According to r²SCAN, Cs3AgAuI (C2/c) has a volume of 54 Å³/atom.
At the PBEsol level, Ir2ZnGa (P4/mmm) shows a density of states within about 0.2 eV of the Fermi level of 0.214 states/eV per atom, a mean Fermi velocity of 10.04 10⁵ m/s, a shear modulus (Hill average) of 107.0 GPa, a Young's modulus (Hill average) of 280.0 GPa, an elastic constant C11 of 367.9 GPa and an elastic constant C12 of 185.2 GPa.
At the PBEsol level, SrPbTa2O7 (C2) shows a hole mass (harmonic mean over directions) of 0.754 m_e and an energy of mixing from Sr2Ta2O7 and Pb2Ta2O7 in the C2/m structure of -2.932 meV/atom.
According to r²SCAN+SOC, the (100) surface of Sr2SnSb2 (P4/mbm) (8.2 Å thin film) has a density of states within about 0.2 eV of the Fermi level of 0.529 states/eV per atom.
At the PBEsol level, the (100) surface of CaRuCuSi2 (I-4m2) (9.9 Å thin film) shows a surface energy of 1.6 J/m2.
At the rev-vdW-DF2 level, a neutral Se vacancy (site 2 of 3) in Hf4SSe3Te4 (Pm) (24-atom cell) shows a density of states within about 0.4 eV of the Fermi level of 0.345 states/eV per atom.
At the HSE12 level, the (10-10) surface of Sc3Rh4Cu (R-3m) (6.4 Å thin film) shows a theoretical band gap of 0.0 eV.
At the LDA level, Mn2SnF6 (P-31m) shows a theoretical band gap of 1.9 eV.
According to rVV10, ZrMoN2 (P-6m2) has a density of states within about 0.4 eV of the Fermi level of 0.428 states/eV per atom.
According to PBEsol, the (100) surface of AgF3 (Pnma) (8.6 Å film) has a theoretical band gap of 0.0 eV.
At the PET-OMat-S (machine-learned potential) level, the Li_Mg defect in SrMg4Y3 (P4/mmm) (1-in-16 replacement) shows a substitution energy of 0.4 eV.
At the LDA level, the (100) surface of LaAu2Ag2 (I4/mmm) (8.0 Å film) shows a work function of 3.9 eV.
At the PBEsol level, the neutral v_N defect (site 3 of 5) in Zr5V2C2N5 (P1) (28-atom cell, μi = μi(pure element)) (remark: doubtful: the cells may differ in a second way, such as a distortion that only some of them made, so their differences needn't come from the stated change) shows a formation energy of 3.3 eV.
At the MEAM (force field) level, the (0001) surface of TiCo3 (R-3m) (6.1 Å thin film) shows a surface energy of 2.5 J/m2.
According to MACE-MPA-0 (machine-learned potential), the (010) surface of V5Ru6Si (Cmmm) (6.3 Å thin film) has a surface energy of 2.3 J/m2.
At the r²SCAN level, the neutral Se_Sn defect in a sheet of Hf2SnSe6 (36-atom cell, μi = μi(pure element)) shows a formation energy of 1.8 eV.
At the LDA level, a sheet of Mo3S2SeTe3 (Cm) (1L) (remark: doubtful) shows an electron affinity of 4.3 eV.
At the r²SCAN+rVV10 level, the (100) surface of NbNiSi (P4/nmm) (7.1 Å thin film) shows a work function of 4.4 eV.
According to HISS, a sheet of Zr2Sn3S5Se5 (Cm) (2 ML) has a theoretical smallest direct gap of 1.672 eV.
At the PBEsol level, Sr4Mg5La (P4/mmm) shows a density of states within about 0.2 eV of the Fermi level of 0.886 states/eV per atom, a shear modulus (Hill average) of 14.90 GPa, a Young's modulus (Hill average) of 36.92 GPa, an elastic constant C11 of 33.65 GPa, an elastic constant C12 of 19.96 GPa and an elastic constant C13 of 18.04 GPa.
According to PBEsol, a neutral Ga vacancy (next to 4 Sb) in In5Ga2AsSb6 (Cm) (42-atom cell, from the pure elements) has a formation energy of 2.2 eV.
At the HSE06+D3(BJ) level, the Bi_Sn defect in SnTiNb2S8 (C2) (1-in-4 replacement) (remark: doubtful: the cells may differ in a second way, such as a distortion that only some of them made, so their differences needn't come from the stated change) shows a substitution energy of 0.5 eV.
At the r²SCAN level, RhCu4 (I4/m) shows a density of states within about 0.4 eV of the Fermi level of 0.585 states/eV per atom.
At the r²SCAN+D3(BJ)+SOC level, the Cl_Se defect (site 2 of 4) in ordered W0.25Mo0.75Se2 (P-6m2) (dopant: Cl, 12.5%) shows a net spin moment of the cell of 0.994 μB, a largest spin moment on one atom of 0.857 μB and a largest orbital moment on one atom, in size of 0.029 μB.